Calculated properties

K₆MgCl₈ (No. 194); r²SCAN; theoretical band gap 5.55 eV
BaGeO2 (Cmcm); r²SCAN; bulk modulus 60 GPa
Ni3InGe2 (P6/mmm), compare: mixture; RPBE against the same mixture relaxed again; energy in RPBE above the mixture of its competing phases -16 meV per atom
Nd2O3 (P-3m1), carriers: electrons; PBEsol, with HSE06's band energies; acoustic phonons' share of the electrons' resistance, to the nearest 5% 0.00 %; electrons' density-of-states mass on HSE06's bands 1.22 mₑ